Within optB88-vdW, Sc3TiRh2 (P4mm) is found to have an average DOS within approximately ±0.2 eV of the Fermi level of 1.401 states/eV per atom.

Within optB86b-vdW, MoN2Ti (Amm2) (with the lattice vectors of WMoN2) is found to have an average DOS within approximately ±0.2 eV of the Fermi level of 0.224 states/eV per atom.

CuN2Sr2 (I4/mmm) was studied in PBEsol+SOC, where its average DOS within approximately ±0.2 eV of the Fermi level equals 0.750 states/eV per atom.

C3Mo2NbW3 (P3m1) was studied in hybrid DFT (HSE06), where its average DOS within approximately ±0.2 eV of the Fermi level equals 0.404 states/eV per atom.

MgPd2Pt (P4/mmm) (biaxially strained by +1% in the (001) plane) was studied in DFT-PBEsol, where its average DOS within approximately ±0.2 eV of the Fermi level equals 0.991 states/eV per atom, its average vF equals 3.687 10⁵ m/s, its strain energy equals 1.095 meV atom⁻¹ and its avg. in-plane stress (+ = tension) equals 1.157 GPa.

Within r²SCAN+SOC, rhenium monosilicide (P2_13) is found to have an average DOS within approximately ±0.2 eV of the Fermi level of 0.650 states/eV per atom.

Y3C2 (R-3m) was studied in LDA (VWN), where its average DOS within approximately ±0.2 eV of the Fermi level equals 0.380 states/eV per atom.

TiTaW4 (Cmmm) was studied in DFT (LDA), where its average DOS within approximately ±0.2 eV of the Fermi level equals 0.657 states/eV per atom.

Within DFT (LDA), CuIn4Pt (I422) (remark: doubtful) is found to have an average DOS within approximately ±0.2 eV of the Fermi level of 0.393 states/eV per atom.

Au2PdZn2 (R-3m) (biaxially strained by -1% in the (0001) plane) was studied in HLE17, where its average DOS within approximately ±0.2 eV of the Fermi level equals 0.236 states/eV per atom.

CoMn3 (Pmmm) was studied in PBEsol+SOC, where its average DOS within approximately ±0.2 eV of the Fermi level equals 1.540 states/eV per atom and its maximum atom-resolved spin moment equals 0.001 μB.

Within hybrid DFT (HSE06), AuSrZn (Imma) (with the lattice vectors of SrRhZn) is found to have an average DOS within approximately ±0.2 eV of the Fermi level of 0.465 states/eV per atom.

Within r²SCAN+rVV10, Z-phase CrNTa is found to have an average DOS within approximately ±0.2 eV of the Fermi level of 0.347 states/eV per atom.

N2Y (C2/c) was studied in HISS+SOC (remark: doubtful: it relaxed to a cell whose proportions differ from the given one's by over 8%), where its average DOS within approximately ±0.2 eV of the Fermi level equals 0.240 states/eV per atom.

Within hybrid DFT (HSE06), Pt2Ta (Immm) (under 12 GPa pressure) is found to have an average DOS within approximately ±0.2 eV of the Fermi level of 0.391 states/eV per atom and an average vF of 7.914 10⁵ m/s.

Within LAK, Br5CuFr2 (P4/mmm) is found to have an average DOS within approximately ±0.2 eV of the Fermi level of 0.511 states/eV per atom.

MgNbCo2 (P4/mmm) (on the lattice of MgNbPt2) was studied in hybrid DFT (HSE06), where its average DOS within approximately ±0.2 eV of the Fermi level equals 0.370 states/eV per atom.

Within r²SCAN+D3(BJ)-ATM, Ag4CaP2 (Cmmm) is found to have an average DOS within approximately ±0.2 eV of the Fermi level of 0.238 states/eV per atom.

Within vdW-DF-C09, Mo2RhPt (Pmmm) is found to have an average DOS within approximately ±0.2 eV of the Fermi level of 0.735 states/eV per atom and an average vF of 4.316 10⁵ m/s.

AgMgZn2 (Cmmm) was studied in r²SCAN+D4, where its average DOS within approximately ±0.2 eV of the Fermi level equals 0.269 states/eV per atom and its average vF equals 11.09 10⁵ m/s.

L10 IrV (P4/mmm) (+1% equibiaxial strain in (100), other strain components zero) was studied in DFT-PBEsol, where its average DOS within approximately ±0.2 eV of the Fermi level equals 1.107 states/eV per atom, its average vF equals 4.434 10⁵ m/s, its strain energy equals 5.956 meV atom⁻¹ and its avg. in-plane stress (+ = tension) equals 6.835 GPa.

Within r²SCAN+SOC, Ta4Zr2C3 (P3m1) is found to have an average DOS within approximately ±0.2 eV of the Fermi level of 0.669 states/eV per atom.

Within hybrid DFT (HSE06), BaSr2Zn (P4/mmm) is found to have an average DOS within approximately ±0.2 eV of the Fermi level of 0.850 states/eV per atom, an average vF of 3.591 10⁵ m/s, a Hill shear modulus of 9.09 GPa, a Hill-averaged Young's modulus of 22.29 GPa, an elastic constant C11 of 30.89 GPa and an elastic constant C12 of 0.89 GPa.

IrPtRuV (Pmmm) was studied in r²SCAN-L, where its average DOS within approximately ±0.2 eV of the Fermi level equals 0.567 states/eV per atom and its average vF equals 4.643 10⁵ m/s.

MoNbRhTa (P4mm) was studied in hybrid DFT (HSE06), where its average DOS within approximately ±0.2 eV of the Fermi level equals 0.586 states/eV per atom and its average vF equals 4.865 10⁵ m/s.

AlCTi3 (Pm-3m) (+2.4% equibiaxial strain in (001), other strain components zero) was studied in hybrid DFT (HSE06), where its average DOS within approximately ±0.2 eV of the Fermi level equals 0.473 states/eV per atom, its strain energy equals 21.02 meV atom⁻¹ and its avg. in-plane stress (+ = tension) equals 9.166 GPa.

Within MVS, MoNi (Pmma) (+4.5% shear deformation between [001] and [100]) is found to have an average DOS within approximately ±0.2 eV of the Fermi level of 0.872 states/eV per atom and an average vF of 3.336 10⁵ m/s.

AgPd (P-6m2) was studied in DFT-PBEsol, where its average DOS within approximately ±0.2 eV of the Fermi level equals 0.477 states/eV per atom, its average vF equals 6.835 10⁵ m/s, its polarization-averaged intraband plasma energy equals 6.462 eV, its in-plane Drude plasma frequency equals 6.713 eV, its unscreened plasma frequency along c equals 5.926 eV and its ρ0λ averaged over transport directions equals 8.646 10⁻¹⁶ Ω m².

Pd7Li (Fm-3m) was studied in DFT-PBEsol, where its average DOS within approximately ±0.2 eV of the Fermi level equals 1.374 states/eV per atom.

CaGeIr2Si (I4mm) (biaxially strained by +2% in the (100) plane) was studied in hybrid DFT (HSE06), where its average DOS within approximately ±0.2 eV of the Fermi level equals 0.210 states/eV per atom, its strain energy equals 11.08 meV atom⁻¹ and its avg. in-plane stress (+ = tension) equals 4.982 GPa.

Al2BInSb4 (R3m) was studied in DFT (r2SCAN), where its average DOS within approximately ±0.2 eV of the Fermi level equals 0.053 states/eV per atom.

Se2SmTl (R-3m) was studied in hybrid DFT (HSE06), where its average DOS within approximately ±0.2 eV of the Fermi level equals 0.853 states/eV per atom, its spin polarization near the Fermi level equals 71.33 % and its maximum atom-resolved spin moment equals 5.493 μB.